compound, symmetry, case, method, energy relative to the unstrained cell [meV/atom], "mean in-plane stress, positive in tension [GPa]"
orthorhombic PdNi₂TaTi₂Ge₃, "Amm2, #38", "+1.5% biaxial strain in the (001) plane, other dimensions held", SevenNet-l3i5 (machine-learned potential), 7.026, 4.915